Computed values

orthorhombic Sc₃Sb₂Se in Immm, no. 71 by r2SCAN → theoretical band-gap energy 0.00 eV
GaNbO4 in P2/c by HSE06 → theoretical band-gap energy 4.75 eV